{"formula": "SnBS₃", "sg": "No. 14", "xc": "r2SCAN+rVV10", "average Bader charge of Sn [e]": 1.10, "average Bader charge of B [e]": 1.65, "average Bader charge of S [e]": -0.92}
{"formula": "Zr₂TiPd₃", "sg": "No. 74", "xc": "r2SCAN", "average Bader charge of Zr [e]": 1.33, "average Bader charge of Ti [e]": 1.49, "average Bader charge of Pd [e]": -1.38}
{"formula": "LiNpClF₄", "sg": "No. 12", "xc": "r2SCAN+U", "average Bader charge of Li [e]": 0.92, "average Bader charge of Np [e]": 2.76, "average Bader charge of Cl [e]": -0.65, "average Bader charge of F [e]": -0.76}
{"formula": "Cs₃Ni₂Cl₈", "sg": "No. 5", "xc": "r2SCAN+U+rVV10", "average Bader charge of Cs [e]": 0.88, "average Bader charge of Ni [e]": 1.19, "average Bader charge of Cl [e]": -0.63}
{"formula": "Sc3IrAl3Si2", "sg": "P-62m", "xc": "r2SCAN", "average Bader charge of Sc [e]": 1.54, "average Bader charge of Ir [e]": -4.48, "average Bader charge of Al [e]": 1.67, "average Bader charge of Si [e]": -2.56}
{"formula": "LiNiPdO4", "sg": "Imma", "xc": "r2SCAN+U", "average Bader charge of Li [e]": 0.90, "average Bader charge of Ni [e]": 1.45, "average Bader charge of Pd [e]": 1.50, "average Bader charge of O [e]": -0.97}
{"formula": "IrAl₆Si₂", "sg": "No. 189", "xc": "r2SCAN", "average Bader charge of Ir [e]": -5.00, "average Bader charge of Al [e]": 1.69, "average Bader charge of Si [e]": -2.56}
{"formula": "BaAg₂SbSe₄", "sg": "No. 23", "xc": "r2SCAN+rVV10", "average Bader charge of Ag [e]": 0.28, "average Bader charge of Ba [e]": 1.49, "average Bader charge of Sb [e]": 1.03, "average Bader charge of Se [e]": -0.77}
{"formula": "CsTl(SO4)2", "sg": "R-3", "xc": "r2SCAN", "average Bader charge of Cs [e]": 0.93, "average Bader charge of Tl [e]": 1.87, "average Bader charge of S [e]": 4.06, "average Bader charge of O [e]": -1.37}
{"formula": "CaCoF₄", "sg": "No. 140", "xc": "r2SCAN+U", "average Bader charge of Ca [e]": 1.69, "average Bader charge of Co [e]": 1.56, "average Bader charge of F [e]": -0.81}
{"formula": "Sc₃Ga", "sg": "No. 71", "xc": "r2SCAN", "average Bader charge of Ga [e]": -2.22}
{"formula": "Ag3Zn12Al", "sg": "P4/mmm", "xc": "r2SCAN", "average Bader charge of Ag [e]": -0.35, "average Bader charge of Zn [e]": 0.02, "average Bader charge of Al [e]": 0.81}
{"formula": "CaGdNi2P2", "sg": "P63/mmc", "xc": "r2SCAN", "average Bader charge of Ca [e]": 1.42, "average Bader charge of Gd [e]": 1.66, "average Bader charge of Ni [e]": -0.35, "average Bader charge of P [e]": -1.19}
{"formula": "ordered Mg₀.₅Cd₀.₅In₂Se₄", "sg": "No. 160", "xc": "r2SCAN+rVV10", "average Bader charge of Mg [e]": 1.68, "average Bader charge of Cd [e]": 0.83, "average Bader charge of In [e]": 1.25, "average Bader charge of Se [e]": -0.94}
{"formula": "Y2Co3", "sg": "Immm", "xc": "r2SCAN", "average Bader charge of Y [e]": 1.48, "average Bader charge of Co [e]": -0.99}
{"formula": "YHS", "sg": "No. 187", "xc": "r2SCAN", "average Bader charge of Y [e]": 1.96, "average Bader charge of H [e]": -0.63, "average Bader charge of S [e]": -1.34}
{"formula": "RuRh2IrGa4", "sg": "R-3m", "xc": "r2SCAN", "average Bader charge of Ru [e]": -0.61, "average Bader charge of Rh [e]": -0.62, "average Bader charge of Ir [e]": -1.02, "average Bader charge of Ga [e]": 0.72}
{"formula": "Sb₄O₅F₂", "sg": "No. 4", "xc": "r2SCAN+rVV10", "average Bader charge of Sb [e]": 2.01, "average Bader charge of O [e]": -1.29, "average Bader charge of F [e]": -0.79}
{"formula": "Cd2BeO3", "sg": "Cmc21", "xc": "r2SCAN", "average Bader charge of Cd [e]": 1.22, "average Bader charge of Be [e]": 1.76, "average Bader charge of O [e]": -1.40}
{"formula": "C₁₂H₂₄Cl₂CuN₄O₁₈Sr₂", "sg": "No. 2", "xc": "r2SCAN+rVV10", "average Bader charge of Sr [e]": 1.72, "average Bader charge of Cu [e]": 1.19, "average Bader charge of C [e]": 0.98, "average Bader charge of O [e]": -1.26, "average Bader charge of N [e]": -1.29, "average Bader charge of H [e]": 0.54}
{"formula": "Dy₂Fe₂Si₂C", "sg": "No. 12", "xc": "r2SCAN", "average Bader charge of Dy [e]": 1.62, "average Bader charge of Fe [e]": -0.14, "average Bader charge of Si [e]": -0.75, "average Bader charge of C [e]": -1.47}
{"formula": "AlHS", "sg": "No. 58", "xc": "r2SCAN+rVV10", "average Bader charge of Al [e]": 2.31, "average Bader charge of H [e]": -0.72, "average Bader charge of S [e]": -1.60}
{"formula": "MoF₅", "sg": "No. 57", "xc": "r2SCAN+U+rVV10", "average Bader charge of Mo [e]": 2.98, "average Bader charge of F [e]": -0.60}
{"formula": "TiNi₂Cu₂", "sg": "No. 71", "xc": "r2SCAN", "average Bader charge of Ti [e]": 1.40, "average Bader charge of Ni [e]": -0.63, "average Bader charge of Cu [e]": -0.07}